Task: estimate the LDA result for the (11-20) face of BeGeAs2 in R3m, #160 (5.7 Å film).
Answer: surface formation energy 1.04 J/m²

Q: What does optB88-vdW give for the (0001) surface of ReRu3 in P63/mmc (4.3 Å film) (remark: doubtful: it includes the strain energy of another functional's geometry)?
A: The surface formation energy is 2.78 J/m².

Q: What does MACE-MPA-0 (machine-learned potential) give for the (110) surface of Be2MnCo in Fm-3m (5.6 Å film)?
A: The surface formation energy is 2.19 J/m².

Q: What does PET-MAD-S 1.6 (machine-learned potential) give for the (010) face of HfCaRb2Se4 in C2/m, #12 (4.0 Å film)?
A: The surface formation energy is 0.31 J/m².

Task: estimate the r²SCAN result for the (010) face of Ni2GeSi in P2_1/m, #11 (6.8 Å film) (remark: doubtful: it includes the strain energy of another functional's geometry).
Answer: surface formation energy 1.80 J/m²

Task: estimate the PBEsol result for the (11-20) face of Zn4MgTe5 in R3m, #160 (8.7 Å film).
Answer: surface formation energy 0.32 J/m²

Q: What does MACE-MPA-0 (machine-learned potential) give for the (11-20) surface of Li2AuAlAs2 in R3m (8.5 Å film)?
A: The surface formation energy is 0.27 J/m².

Task: estimate the LDA result for the (110) surface of zinc-blende GaN in F-43m (11.3 Å film).
Answer: surface formation energy 2.15 J/m²

Task: estimate the PET-OMat-S (machine-learned potential) result for the (010) face of LiNaO8Cl2 in Amm2, #38 (3.4 Å film).
Answer: surface formation energy 0.16 J/m²

Q: What does PBE give for the (11-20) face of CoW in P-6m2, #187 (8.1 Å film) (remark: doubtful)?
A: The surface formation energy is 2.65 J/m².

Q: What does PBE give for the (100) face of HfWO4 in Pmn2_1, #31 (9.1 Å film)?
A: The surface formation energy is 0.94 J/m².

Task: estimate the PBEsol result for the (100) surface of GaPO4 in I-4 (7.4 Å film).
Answer: surface formation energy 0.92 J/m²

Task: estimate the revPBE result for the (11-20) face of Hf2N2S in P6_3/mmc, #194 (3.6 Å film) (remark: doubtful: it includes the strain energy of another functional's geometry).
Answer: surface formation energy 1.24 J/m²

Task: estimate the PET-OMAD-S (machine-learned potential) result for the (110) face of InSb-I (11.7 Å film).
Answer: surface formation energy 0.42 J/m²

Q: What does PBEsol give for the (010) face of WGeSi in Cm, #8 (4.6 Å film)?
A: The surface formation energy is 2.11 J/m².

Q: What does SevenNet-0 (machine-learned potential) give for the (100) face of ferroelectric orthorhombic ZrO2 (10.6 Å film)?
A: The surface formation energy is 1.02 J/m².
As measured, ZrO2 (monoclinic, P21/c) has a mean surface energy of 3.4 J/m² (surface enthalpy, anhydrous surface, averaged over facets, calorimetry on nanoparticles).

Q: What does MACE-MPA-0 (machine-learned potential) give for the (100) face of AlInO3 in C2/m, #12 (12.6 Å film)?
A: The surface formation energy is 0.41 J/m².

Task: estimate the PBEsol result for the (110) face of TaZrC2 in P4/mmm, #123 (4.6 Å film) (remark: doubtful: it includes the strain energy of another functional's geometry).
Answer: surface formation energy 2.03 J/m²

Task: estimate the SevenNet-l3i5 (machine-learned potential) result for the (0001) face of corundum-type In2O3 in R-3c, #167 (4.9 Å film).
Answer: surface formation energy 1.04 J/m²

Q: What does PBE give for the (110) face of CdSm in Pm-3m, #221 (5.5 Å film)?
A: The surface formation energy is 0.64 J/m².

Q: What does PET-OMAD-S (machine-learned potential) give for the (10-10) face of wurtzite CdTe in P6_3mc, #186 (4.0 Å film)?
A: The surface formation energy is 0.22 J/m².

Task: estimate the PBE result for the (110) face of chalcopyrite AlCuS2 (3.8 Å film).
Answer: surface formation energy 0.38 J/m²

Q: What does PBEsol give for the (11-20) face of YNa3Cl6 in R-3, #148 (14.1 Å film)?
A: The surface formation energy is 0.29 J/m².

Q: What does MACE-MPA-0 (machine-learned potential) give for the (001) face of rutile CoF2 (6.4 Å film)?
A: The surface formation energy is 0.68 J/m².